First-principles data

Q: What does SCAN give for RuNbO$_{4}$ [Cmmm]?
A: The net magnetization is 0.2 Bohr magnetons per atom.

Q: What does GGA-PBEsol give for Sc$_{2}$O$_{2}$Se [I4/mmm] (P = 9 GPa)?
A: The relative volume change is -7.123 %.

Q: What does PET-OMat-S (machine-learned potential) give for ordered Rb$_{0.5}$K$_{0.5}$DyS$_{2}$ [C2/m]?
A: The lowest zone-center optical phonon frequency (negative if imaginary) is 69.51 cm⁻¹.

Task: estimate the PET-MAD-S 1.6 (machine-learned potential) result for GeC5 [P3m1].
Answer: E$_{f}$ 0.8 eV per atom

Q: What does GGA-PBE give for Mn$_{2}$AlP$_{2}$ [Cmmm]?
A: The mean density of states in a window of roughly ±0.2 eV centred on E$_{F}$ is 0.724 states/eV per atom, the spin polarization around the Fermi energy is -3.36 % and the maximum local spin moment is 1.827 Bohr magnetons.

Task: estimate the PET-OMat-S (machine-learned potential) result for ordered In$_{0.5}$Al$_{0.5}$N [P3m1].
Answer: volume per atom 13 Å3/atom

Task: estimate the SCAN result for TiTaAl$_{6}$ [C2/m].
Answer: mean density of states in a window of roughly ±0.2 eV centred on E$_{F}$ 0.312 states/eV per atom

Task: estimate the GGA-PBEsol result for β-Ta [P4$_{2}$/mnm] (-1% [001] uniaxial strain).
Answer: mean density of states in a window of roughly ±0.4 eV centred on E$_{F}$ 0.862 states/eV per atom, elastic strain energy 1.299 meV atom⁻¹ and tension-positive uniaxial stress -2.072 GPa